freestanding HfO2 membrane with (111) faces and 5 cation layers, derived from the polar oIII polymorph (Pca2_1), polar c axis, bare surfaces
functional: r²SCAN+rVV10
remark: not checked against measurements
avg. bond length (cation layer no. 1 from the +P surface): 2.104 Å
avg. bond length (cation layer no. 2 from the +P surface): 2.121 Å
avg. bond length (cation layer no. 3 from the +P surface): 2.123 Å
avg. bond length (cation layer no. 4 from the +P surface): 2.124 Å
avg. bond length (cation layer no. 5 from the +P surface): 2.106 Å

freestanding ZrO2 membrane with (010) faces and 6 cation layers, derived from the polar oIII polymorph (Pca2_1), polar axis along c, 3 H2O adsorbed on each surface per 27 Å² cell
functional: r²SCAN+rVV10
remark: not checked against measurements
bond length averaged over cation layer 1 as counted from each of the two surfaces: 2.144 Å
bond length averaged over cation layer 2 as counted from each of the two surfaces: 2.149 Å
bond length averaged over cation layer 3 as counted from each of the two surfaces: 2.150 Å